First-principles data

calcium bismuth hafnium oxide (CaBi2HfO6) [R3], -3.6% biaxial strain parallel to (0001), zero out-of-plane strain
functional: DFT-PBEsol
remark: without LO-TO splitting
highest phonon wavenumber at q = 0 (without LO–TO splitting): 694 cm⁻¹